Simulation summary

When gaseous Si(tBu)Cl3 (name: (tert-butyl)trichlorosilane) is calculated with CCSD(T)//ωB97X-D3(BJ), the adiabatic electron affinity is 0.15 eV.
We ran B2GP-PLYP-D3(BJ)//ωB97X-D3(BJ) on gaseous Hf(O)H2 (name: dihydridooxohafnium) (remark: this method's mean absolute error is over its lab check's limit) and found that its adiabatic electron affinity is 1.41 eV.
We ran CCSD(T)//ωB97X-D3(BJ) on gaseous B(OH2) (name: aquaboron) (remark: not checked against measurements; the neutral has a lower form; this method's vertical and adiabatic electronic energies are in an impossible order, so at least one is poor) and found that its adiabatic EA with the anion optimized to a complex of weakly interacting fragments is 5.70 eV.
We ran ωB97M-V//ωB97X-D3(BJ) on gaseous HfF3(NCMe) (name: (acetonitrile)trifluorohafnium) (remark: not checked against measurements; a species has a lower, rearranged form) and found that its adiabatic electron affinity is 2.11 eV.